Simulation summary

According to DD-PBE0 on HSE06 geometries, Fe substituting for Zr in monoclinic zirconium dioxide (charge -2, spin 2, about C1 symmetry, nucleus: Zr with 7 O at 1.96 to 2.34 Å, 3.87 Å from the atom with the most spin) (remark: not checked against measurements) has an e²qQ/h (⁹¹Zr) of -21.7 MHz.

At the HSE06 level, Ta substituting for Hf neighboring La substituting for Zr in ordered Hf0.5Zr0.5O2 [Pc] (polar orthorhombic phase, Hf and Zr in alternate (001) planes, charge -1, spin 1/2, about C1 symmetry, nucleus: Zr with 7 O at 2.04 to 2.26 Å, 3.45 Å from the atom with the most spin) (remark: not checked against measurements) shows an e²qQ/h (⁹¹Zr) of -13.1 MHz and an asymmetry parameter of the electric-field-gradient (EFG) tensor of 0.76.